[PET-OMat-S (machine-learned potential)] PtNi3Si4 (R3): V/N = 12 A^3/atom
[SevenNet-l3i5 (machine-learned potential)] Ag4In (P-6m2): V/N = 19 A^3/atom